Within r2SCAN, KTeF$_{5}$ [Pbcm] is found to have a magnetic moment of 0.0 μ_B/atom.
SnVO$_{4}$ [Cmmm] was studied in HSE06, where its magnetic moment equals 0.2 μ_B/atom.
Within r2SCAN+rVV10, stannite Cu2HgGeTe4 [I-42m] is found to have a magnetic moment of 0.0 μ_B/atom.
La2TiN3 [Cmcm] was studied in r2SCAN, where its magnetic moment equals 0.0 μ_B/atom.
Fe$_{2}$TeO$_{6}$ [Pbcn] was studied in r2SCAN+U, where its magnetic moment equals 0.0 μ_B/atom.
Zr$_{3}$Cu$_{3}$O [Fd$\bar{3}$m] was studied in r2SCAN, where its magnetic moment equals 0.0 μ_B/atom.
ordered Mg$_{0.5}$Hg$_{0.5}$O [R$\bar{3}$m] was studied in r2SCAN, where its magnetic moment equals 0.0 μ_B/atom.
Within r2SCAN+U, BaTi$_{2}$O$_{5}$ [Pnma] is found to have a magnetic moment of 0.0 μ_B/atom.